First-principles data

[transition-state theory on rev-vdW-DF2//r²SCAN+rVV10] H-terminated Si0.5Ge0.5(100)-(2×1) (one H per dimer atom), reaction Si-H* + Ge2H6 → Si-GeH2(GeH3)* + H2, A = 1.22 nm², P = 10 Pa (remark: this method missed its lab check on sticking probabilities; one random arrangement of the alloy; with estimated vibrations): log10 of the net rate per site in s⁻¹, ignoring competing reactions (150 °C) = -18.7, log10 of the net rate per site in s⁻¹, ignoring competing reactions (250 °C) = -15.0, log10 of the net rate per site in s⁻¹, ignoring competing reactions (350 °C) = -12.4, log10 of the net rate per site in s⁻¹, ignoring competing reactions (450 °C) = -10.6
[r²SCAN on PBEsol geometries] Ru (P63/mmc, No. 194), Ru-site Si at an ⟨a⟩ edge dislocation of the prismatic slip system, slip vector 1/3⟨11-20⟩, slip plane (1-100), dislocation line parallel to [0001], linear defect density 1 per 8.5 Å (remark: this method missed its lab check in other metals): binding energy to the dislocation (positive if they attract) = 1.49 eV
[binary-encounter-Bethe (BEB) theory on Hartree-Fock orbitals with an ωB97M-V threshold] gaseous BClBr2, name: dibromochloroborane (remark: not checked against measurements): electron-impact ionization rate coefficient (Maxwellian electrons, kT = 2 eV) = 2.4e-16 m³/s, electron-impact ionization rate coefficient (Maxwellian electrons, kT = 3 eV) = 2.3e-15 m³/s, electron-impact ionization rate coefficient (Maxwellian electrons, kT = 5 eV) = 1.6e-14 m³/s, electron-impact ionization rate coefficient (Maxwellian electrons, kT = 10 eV) = 8.7e-14 m³/s
[DFT-LDA] Hf0.5Zr0.5O2 (polar orthorhombic Pca2₁) doped with Ga on 6.25% of the cation sublattice and charge-balanced by vacancies on 1.56% of O sites, cell relaxed to zero stress, single Hf15Zr15Ga2O63 SQS, all units switched together via the tetragonal structure (remark: not checked against measurements; the tetragonal structure is distorted): switching barrier = 44.3 meV per formula unit, energy of the reversed state relative to the start, with the dopants left in place = 36.3 meV per formula unit, spontaneous polarization (half the charge switched along c) = 47.9 μC/cm²
[B2GP-PLYP-D3(BJ)//ωB97X-D3(BJ)] GeH(NH2)2(g) dissociating to GeH(NH2)(g) and NH2(g) (remark: not checked against measurements): bond dissociation energy at 0 K = 1.85 eV
[ωB97M-V/C-PCM//B3LYP-D4] H3PO4-promoted Si–N hydrolysis of the silicon nitride model cluster Si(NH2)3-NHSiH3 in water, +3 explicit H2O, 1 M etchant, associative route, 2nd alternative to the lowest route found (remark: this method missed its lab check; ωB97M-V's Si-N barriers are far below those from measured etch rates): Gibbs energy barrier at 25 °C (largest rise from the reactants or any minimum reached first) = 83.2 kJ/mol
[ωB97M-V//r²SCAN+rVV10] H-covered, 2×2-reconstructed GaP(001) surface, neutral As atom on P's site, a single H on every dimer, surface cell of 1.18 nm² (remark: r2SCAN+rVV10 missed its lab check): segregation energy from the ninth atomic layer to the top atomic layer (a covered site) (negative if favourable) = 0.13 eV, segregation energy from the ninth atomic layer to the top atomic layer (a threefold site next to one anion) (negative if favourable) = -0.26 eV, segregation energy from the ninth atomic layer to the third atomic layer (negative if favourable) = -0.17 eV, segregation energy from the ninth atomic layer to the fifth atomic layer (negative if favourable) = -0.01 eV, segregation energy from the ninth atomic layer to the seventh atomic layer (negative if favourable) = -0.04 eV
[HSE06 hybrid DFT] alpha-quartz SiO2 (P3221), vanadium (V, which isn't a vacancy) on Si's site, charge -1, spin 1, about C2 symmetry, nucleus: Si with 4 O at 1.58 to 1.63 Å, 3.16 Å from the atom with the most spin, mean of 2 alike, the lower in isotropic coupling's size of 2 such (remark: the isotropic part lacks core polarization): principal ²⁹Si hyperfine value (smallest in size) = -4.61 MHz, principal ²⁹Si hyperfine value (middle in size) = -5.38 MHz, principal ²⁹Si hyperfine value (largest in size) = -7.23 MHz
[r2SCAN meta-GGA] a-InGaZnO (In:Ga:Zn = 2:1:1), O atom (bonded to 1 In, 1 Ga and 1 Zn; 3.42 Å from the defect) at interstitial H (charge -1; as a hydroxyl; nearest metals Zn at 2.1 Å, Zn at 2.3 Å, Ga at 2.3 Å, In at 2.7 Å and In at 3.0 Å) (remark: not checked against measurements; a learned potential made the glass; it may ionize in a larger cell; metals trap two of the electrons, and in HSE06 such forms are almost never as stable as charge +1; without the cell's charged background, about 0.2 eV higher per unit of positive charge; with the core hole its sign may differ): initial-state O 1s binding-energy shift (relative to its element's mean in the defect-free film) = -0.44 eV, initial-state O 1s binding-energy shift (relative to the same atom without the defect) = -0.17 eV
[r²SCAN-D4//ωB97X-D3(BJ)] the gas-phase dissociative electron attachment e⁻ + SbS2 → SbS⁻ + S (remark: not checked against measurements): thermochemical threshold energy at 0 K = 0.86 eV
[transition-state theory on rev-vdW-DF2//r²SCAN+rVV10] clean C54-TiSi2(001), tricarbonyl(2,3-dimethylbutadiene)ruthenium adsorbed, slab cell with a surface area of 1.57 nm² (remark: not checked against measurements; the slab has a lower form): Arrhenius activation energy of molecular desorption (250 °C) = 2.92 eV, log10 of the rate constant of molecular desorption in s⁻¹ (150 °C) = -13.1, log10 of the rate constant of molecular desorption in s⁻¹ (250 °C) = -6.4, log10 of the rate constant of molecular desorption in s⁻¹ (350 °C) = -1.9, log10 of the rate constant of molecular desorption in s⁻¹ (450 °C) = 1.3
[transition-state theory on ωB97M-V//r²SCAN+rVV10] clean InP(110), reaction Zn(CH3)2(g) → ZnCH3* + CH3* (dissociative adsorption; ZnCH3 goes to the P atom and CH3 to the In atom) at two bonded surface atoms (bare In and bare P), 1.47 nm² cell (remark: r2SCAN+rVV10 missed its lab check on barriers): log10 of the rate of crossing the barrier in s⁻¹ (from the gas at 1 Torr, per free site, 550 °C) = 4.4, log10 of the rate of crossing the barrier in s⁻¹ (from the gas at 1 Torr, per free site, 700 °C) = 4.0, log10 of the rate constant of crossing the barrier in s⁻¹ (from the adsorbed state, 400 °C) = 9.4, log10 of the rate constant of crossing the barrier in s⁻¹ (from the adsorbed state, 550 °C) = 10.1, log10 of the rate constant of crossing the barrier in s⁻¹ (from the adsorbed state, 700 °C) = 10.5